Simulation summary

Ba2Pd4ZnIn3 [C222, No. 21] by HSE06 => near-Fermi-level density of states (DOS, window half-width ≈ 0.4 eV) 0.436 states/eV per atom
ScCu2Zn10 [P-1, No. 2] by PBEsol => near-Fermi-level density of states (DOS, window half-width ≈ 0.4 eV) 0.351 states/eV per atom
Fe3Co7 [P-6m2, No. 187], Zn dopant on a Co site (site 1 of 4), x_Zn = 14.3% by optB86b-vdW => near-Fermi-level density of states (DOS, window half-width ≈ 0.4 eV) 1.266 states/eV per atom, spin polarization near the Fermi level -14.82 %, total magnetization of the cell 14.55 μB, maximum atom-resolved spin moment 2.039 μB
TiPd6In [P4/mmm, No. 123], neutral In-on-Ti antisite defect, 32-site supercell by r2SCAN => near-Fermi-level density of states (DOS, window half-width ≈ 0.4 eV) 0.548 states/eV per atom
CoSn2 [I4/mcm], Ti substituting for Sn, 1 in 16 by optB86b-vdW => near-Fermi-level density of states (DOS, window half-width ≈ 0.4 eV) 0.597 states/eV per atom
Y4Zn3Ga [R-3m, No. 166] by vdW-DF-C09 => near-Fermi-level density of states (DOS, window half-width ≈ 0.4 eV) 0.829 states/eV per atom
SrCu7O12 [Im-3, No. 204], C dopant on an O site, 1/24 substitution by HISS (remark: doubtful: the cells may differ in a second way, such as a distortion that only some of them made, so their differences needn't come from the stated change) => near-Fermi-level density of states (DOS, window half-width ≈ 0.4 eV) 0.110 states/eV per atom
4Hb-tantalum diselenide, Sb dopant on a Se site (site 2 of 2), 1/32 substitution by rev-vdW-DF2 (remark: doubtful: the cells may differ in a second way, such as a distortion that only some of them made, so their differences needn't come from the stated change) => near-Fermi-level density of states (DOS, window half-width ≈ 0.4 eV) 0.574 states/eV per atom
Y5Sc3 [P4mm], neutral Sc vacancy (next to 4 Sc and 8 Y), 32-atom cell by PBEsol => near-Fermi-level density of states (DOS, window half-width ≈ 0.4 eV) 1.679 states/eV per atom
Y3Au2Al3 [P31m, No. 157], Ni dopant on an Au site, 1/6 substitution by HSE06 => near-Fermi-level density of states (DOS, window half-width ≈ 0.4 eV) 0.474 states/eV per atom
WMo2CrN4 [P3m1, No. 156] by r2SCAN => near-Fermi-level density of states (DOS, window half-width ≈ 0.4 eV) 0.471 states/eV per atom
WRu2Ni [P4/mmm], neutral Ni-on-W antisite, 32-atom cell by HSE06 => near-Fermi-level density of states (DOS, window half-width ≈ 0.4 eV) 0.478 states/eV per atom
K2MgCoH6 [P-3], neutral Li interstitial, 30-atom cell by r2SCAN => near-Fermi-level density of states (DOS, window half-width ≈ 0.4 eV) 0.238 states/eV per atom
HfRh4Zn2Si [P4/mmm, No. 123] by PBEsol => near-Fermi-level density of states (DOS, window half-width ≈ 0.4 eV) 0.245 states/eV per atom
FeCo2NiSe6 [R3, No. 146] by r2SCAN => near-Fermi-level density of states (DOS, window half-width ≈ 0.4 eV) 0.544 states/eV per atom
Nb3MoS7Se [R3m, No. 160] by optB88-vdW => near-Fermi-level density of states (DOS, window half-width ≈ 0.4 eV) 0.563 states/eV per atom